Computed values

LaNi2In3 (space group P6/mmm, #191) by r²SCAN -> product of resistivity and electron mean free path along the least favourable axis 29.0 ×10⁻¹⁶ Ω m²
Fe5Rh4Pd (space group P4/mmm) by r²SCAN -> product of resistivity and electron mean free path along the least favourable axis 16.4 ×10⁻¹⁶ Ω m², degree of transport spin polarisation 64 %